Ti<sub>2</sub>Ge<sub>2</sub>O<sub>5</sub> (P222<sub>1</sub>) was studied in r2SCAN+U, where its energy of formation equals -2.45 eV/atom.

Within r2SCAN+U, YMnF<sub>6</sub> (C2/c) is found to have an energy of formation of -3.60 eV/atom.

Within r2SCAN+rVV10, Bi<sub>2</sub>ZnZrO<sub>6</sub> (Cc) is found to have an energy of formation of -2.05 eV/atom.

RbFe2F6 (Pnma) was studied in r2SCAN+U, where its energy of formation equals -2.75 eV/atom.

Within DFT (r2SCAN), Mn3Ir4 (R3) is found to have an energy of formation of -0.31 eV/atom.

Experiment gives CoCO3 (R-3c) a formation enthalpy of -713 kJ/mol, or -1.478 eV/atom (298 K). Within r2SCAN+U, calcite-type CoCO<sub>3</sub> is found to have an energy of formation of -1.52 eV/atom.

Sr<sub>2</sub>Y<sub>2</sub>Se<sub>5</sub> (Pnnm) was studied in r2SCAN+rVV10, where its energy of formation equals -2.29 eV/atom.

Mn3AgAsTe2 (Imm2) was studied in r2SCAN+rVV10, where its energy of formation equals -0.35 eV/atom.